Computed values

a (110)-oriented Ti2ScC2N surface in I4/mmm, tetragonal was studied in r²SCAN, where its surface energy equals 1.63 J/m2.
Within r²SCAN+rVV10, the (111) surface of BaHgSnTe4 in Ama2 is found to have a surface energy of 0.39 J/m2.
a (100)-oriented Mn2TiZr surface in Fm-3m, cubic was studied in r²SCAN, where its surface energy equals 1.53 J/m2.
The (112) surface of Ba2Fe3O6(O2) in I-42m was studied in r²SCAN (remark: perhaps lowered by a distortion), where its surface energy equals 0.72 J/m2.
Within r²SCAN, a (10-1)-oriented Mn8Ba8O21 surface in C2, monoclinic is found to have a surface energy of 0.98 J/m2.
a (100)-oriented CsK4BaMg8Ga8(NO)F48·2H2O surface in P1, triclinic was studied in r²SCAN, where its surface energy equals 0.64 J/m2.
The (001) surface of MnFeF5 in Pmma was studied in r²SCAN+U, where its surface energy equals 0.39 J/m2.
Within r²SCAN, a (10-10)-oriented OsW3C2 surface in P-6m2, hexagonal is found to have a surface energy of 3.39 J/m2.